DFT results

According to DFT (r2SCAN), BaMg3Ge2 (C2/m) has an atomic volume of 24.6 Å3/atom.
At the DFT (r2SCAN) level, Mn3RhS6 (R-3) shows a largest on-site spin moment (sphere-integrated) of 3.80 Bohr magnetons.
At the DFT (r2SCAN) level, YRh2P (Cmcm) shows an average Bader charge of Y of 1.79 e, an average Bader charge of Rh of -0.70 e and an average Bader charge of P of -0.40 e.
At the DFT (r2SCAN) level, LaFe9Al2 (P4/mbm) shows a N(EF) of 0.79 per eV per atom.